An O atom (bonded to 3 Ga at 1.86 to 2.10 Å) in a-InGaZnO4 model prepared by cooling at 3 K/ps (defect-free, quenched sample 1) was studied in r²SCAN with semicore states (remark: such values missed their lab check; a learned potential made the glass), where its ¹⁷O C_Q equals 4.82 MHz.